First-principles data

In-doped wurtzite GaN with In on 33.3% of cation sites, (0001) film at +1% biaxial strain, one quasi-random Ga32In16N48 cell by r2SCAN (remark: not checked against measurements) => electromechanical coupling coefficient k_t² 3.3 %
AlN, V<sub>Al</sub>-Be<sub>Al</sub> pair, net spin 1 μB at charge +1 and 0 μB at charge 0, in a metastable form at charge 0 by r2SCAN (remark: the same atoms are lower as another defect) => generalised configuration coordinate offset ΔQ between the +1 and 0 charge states 0.98 amu^½ Å, largest single-atom relaxation between charge states +1 and 0 0.09 Å